Simulation summary

| Formula | Theory | Bond dissociation enthalpy, ΔH_298 [kJ/mol] |
|---|---|---|
| gas-phase reaction SiCl3(NEt2) → SiCl2(NEt2) + Cl | ωB97M(2)//PBE0-D3(BJ) | 465.3 |